First-principles data

Ba5In (P4/mmm, tetragonal), -1% [100] uniaxial strain by DFT-r2SCAN → volume 57 Å³/atom
WRu2Pt (Amm2, orthorhombic), under biaxial strain of -1% in the (001) plane by DFT-PBEsol → theoretical band gap 0.0 eV
Na2TlNbO4 (I-42m), -1% biaxial strain in the (110) plane by DFT-HSE06 → theoretical smallest direct gap 4.739 eV, hole mass (harmonic mean over directions) 2.122 m_e
InBi (P4/nmm), -2% uniaxial strain along [110] by DFT-PBEsol (remark: doubtful: it relaxed to a cell whose proportions differ from the given one's by over 8%) → density of states within about 0.2 eV of the Fermi level 0.247 states/eV per atom, mean Fermi velocity 6.639 10⁵ m/s, energy relative to the unstrained cell 2.415 meV/atom, uniaxial stress, positive in tension -1.192 GPa
Rb3Cs3Cd6AsP5 (P31m), -2.25% uniaxial strain along [1-100] by DFT-PBEsol → energy relative to the unstrained cell 3.697 meV/atom, uniaxial stress, positive in tension -1.702 GPa
LaCrCl2F4 (I4/mmm), +2% biaxial strain in the (001) plane, other dimensions held by DFT (LDA) → theoretical band gap 1.2 eV
Sc2Pt8P (P4/mmm, tetragonal) by DFT-PBEsol → density of states within about 0.4 eV of the Fermi level 0.384 states/eV per atom
Ti2Sn (P63/mmc, hexagonal), under biaxial strain of +1.2% in the (10-10) plane by N12 → density of states within about 0.2 eV of the Fermi level 0.676 states/eV per atom, energy relative to the unstrained cell 3.444 meV/atom, mean in-plane stress, positive in tension 2.933 GPa
Mo4SeTe7 (P3m1, trigonal) by DFT-HSE06 → theoretical band gap 0.8 eV
TiTaIrNi5 (Pmm2, orthorhombic), under biaxial strain of -0.5% in the (010) plane by HSE12 → energy relative to the unstrained cell 0.733 meV/atom, mean in-plane stress, positive in tension -2.033 GPa
CsK2Cr3Te6 (C2/m, monoclinic), FM ordering by DFT-PBEsol → largest spin moment on one atom 2.870 μB
In5Ga3Se7S (P3m1, trigonal) by r²SCAN-L → mean electron effective mass 0.19 m_e
LaFe2Ge (P63/mmc, hexagonal) by DFT (LDA) → density of states within about 0.2 eV of the Fermi level 0.689 states/eV per atom, spin polarisation near the Fermi level 1.12 %, largest spin moment on one atom 1.223 μB, magnetocrystalline anisotropy (positive for an easy axis) 0.043 meV/atom, magnetocrystalline anisotropy per volume (positive for an easy axis) 0.385 MJ/m³, orbital moment of the most magnetic element 0.020 μB
Sr2NbIrO6 (Fm-3m) by DFT-r2SCAN → theoretical smallest direct gap 1.792 eV
Mo4Al (I4/m) by DFT-HSE06 → bulk modulus 245 GPa
blue gold (AuIn2), [001], [110] shear strain component = +5.4% by rev-vdW-DF2 (remark: doubtful: the k-mesh, or the interpolation on it, may be too coarse) → density of states within about 0.2 eV of the Fermi level 0.350 states/eV per atom, mean Fermi velocity 11.08 10⁵ m/s